r²SCAN predicts that Li2UMo2O10 [P-1] (remark: without LO-TO splitting) has a highest zone-center phonon frequency of 951 cm-1. r²SCAN gives PtO2 [Pa-3] (remark: has imaginary modes; without LO-TO splitting) a highest zone-center phonon frequency of 703 cm-1. Experiment gives PtO2 (α, P-3m1) a highest zone-centre phonon of 560 cm⁻¹ (Eg, highest of Raman-active modes only, Raman scattering). r2SCAN+rVV10 predicts that BiSb7Te12 [C2/m] (remark: without LO-TO splitting) has a highest zone-center phonon frequency of 170 cm-1. r2SCAN+U gives CaNiF6 [R-3] (remark: without LO-TO splitting) a highest zone-center phonon frequency of 644 cm-1. r²SCAN gives LaCu3Rh4O12 [Im-3] (remark: without LO-TO splitting) a highest zone-center phonon frequency of 664 cm-1. r²SCAN gives TmBi2O4Cl [P4/mmm] (remark: without LO-TO splitting) a highest zone-center phonon frequency of 562 cm-1. r²SCAN gives Na2Al(OH)4Cl [P4/nmm] (remark: without LO-TO splitting) a highest zone-center phonon frequency of 3706 cm-1. r²SCAN predicts that Sc3Ti5N8 [R-3m] (remark: without LO-TO splitting) has a highest zone-center phonon frequency of 647 cm-1. r²SCAN gives Tl2Cr2O7 [P-1] (remark: without LO-TO splitting) a highest zone-center phonon frequency of 987 cm-1. r²SCAN gives ScAl3C3 [P6_3/mmc] (remark: without LO-TO splitting) a highest zone-center phonon frequency of 830 cm-1. r2SCAN+rVV10 predicts that K3MoO(SH)S3 [Pmn2_1] (remark: without LO-TO splitting) has a highest zone-center phonon frequency of 2629 cm-1. r²SCAN predicts that AgAuF6 [P312] (remark: without LO-TO splitting) has a highest zone-center phonon frequency of 585 cm-1.